Simulation summary

rhombohedral barium titanium oxide, substitutional Ga on the Ti site (Ga<sub>Ti</sub>) by r2SCAN with HSE06 band edges + a polaron self-interaction correction (remark: a charge may not be stable; the host's gap is unsure; the carriers probably lie mostly on the host's atoms; this method missed its lab check) -> (0/1-) thermodynamic transition level above the valence band edge 0.56 eV, (0/1-) thermodynamic transition level below the conduction band edge 3.40 eV
the gas-phase reaction CHCCHCHCHO → CHCCHCHCO + H by CCSD(T)//PBE0-D3(BJ) -> enthalpy change for the reaction at 298 K 355.5 kJ mol⁻¹
ScF3(100) at its fivefold site, reaction Sc(CH3)2* + F* + CH4(g) → Sc(CH3)3* + HF(g) at a top Sc atom (originally bonded to 5 F), 1.62 nm² cell by HSE06-D3(BJ)//r2SCAN+rVV10 (remark: not checked against measurements) -> ΔE<sub>uptake</sub> of the ligand 2.76 eV
gaseous Co(guan)2, guan: N,N'-diisopropyl-2-dimethylamidoguanidinato by ωB97M-V//PBE0-D3(BJ) (remark: a ground state's spin is unsure) -> ground-state multiplicity 4